Computed values

[r²SCAN] Mg-doped polar orthorhombic HfO₂ (Pca2₁) with Mg on 6.25% of cation sites and charge-compensating vacancies on 3.12% of O sites, ε = -2% (biaxial), (111) film, Hf₃₀Mg₂O₆₂ SQS supercell, uniform P reversal, spacer and polar layers trading places (remark: not checked against measurements): polarization switching barrier = 55.0 meV per formula unit, energy difference between the reversed and initial states at fixed dopant positions = 48.0 meV per formula unit, spontaneous polarization P_s (half the switched charge along c) = 45.7 μC/cm2
[GGA-PBEsol] wurtzite-type AlN with gallium substituted on 12.5% and yttrium on 12.5% of the cation sites, fully relaxed, one Al₃₆Ga₆Y₆N₄₈ SQS, lowest unconstrained polarization switching pathway found for 48 f.u. (remark: not checked against measurements): polarization switching barrier = 70.2 meV per formula unit
[LDA] HfO₂ (polar orthorhombic, No. 29) doped with Sr and W on 3.12% and 3.12% of the cation sites respectively, stress-free, one Hf₃₀SrWO₆₄ SQS, homogeneous ferroelectric reversal along the tetragonal-mediated path (remark: not checked against measurements; probably an upper bound; the tetragonal structure is distorted): polarization switching barrier = 66.4 meV per formula unit
[r2SCAN+rVV10] wurtzite ZnO with Mn on 16.7% of the cation sites, stress-free, one quasi-random Zn40Mn8O48 cell, uniform polarization reversal through the layered hexagonal structure (remark: not checked against measurements; a structure has almost no gap, so the k-mesh may be too coarse; an electronic state is unsure; sensitive to the k-mesh or electronic state): polarization switching barrier = 88.9 meV per formula unit, energy difference between the reversed and initial states at fixed dopant positions = 0.0 meV per formula unit